Calculated properties

- isolated Ti adatom on Ag(100): transition-state theory on r2SCAN+rVV10 (remark: this method missed its lab check on barriers) Γ_hop per path in the easiest direction at 25 °C 1800 s⁻¹, Γ_hop per path in the easiest direction at 100 °C 140000 s⁻¹, Γ_hop per path in the easiest direction at 250 °C 2e+07 s⁻¹, Γ_hop per path in the easiest direction at 400 °C 3.2e+08 s⁻¹
- zinc-blende-type AlN alloyed with Li and V at cation fractions of 12.5% and 12.5%, respectively, stress-free, Al₃₆Li₆V₆N₄₈ SQS supercell, one configuration: GGA-PBEsol (remark: not checked against measurements) cell parameter a 4.401 Å
- amorphous CaMgSi₂O₆ with one added Mg atom, defect charge 0, energetically preferred site of each cell, arithmetic mean over cells: r2SCAN meta-GGA (remark: this method missed its lab check; a learned potential made the glass) first-neighbour distance of the Mg atom 2.00 Å
- bixbyite In2O3 (Ia-3), Ga on In's site next to Ga on In's site, charge +1, spin 1/2, on the In site with 6 O at a mean 2.18 Å and the In site with 6 O at a mean 2.19 Å, about C1 symmetry, nucleus: In with 6 O at 2.09 to 2.32 Å, 4.85 Å from the atom with the most spin: DD-PBE0 on HSE06 geometries (remark: the isotropic part lacks core polarization) isotropic hyperfine coupling constant a_iso for ¹¹⁵In -28.0 MHz, ¹¹⁵In dipolar hyperfine coupling T (A∥ = A_iso + 2T) 1.27 MHz